Task: estimate the DFT (r2SCAN) result for Rh2GeSi (P21/m).
Answer: compression modulus 188 GPa

Task: estimate the r2SCAN+U result for iron chromium fluoride (FeCrF6) (Fm-3m).
Answer: volume per atom 14.1 Å3/atom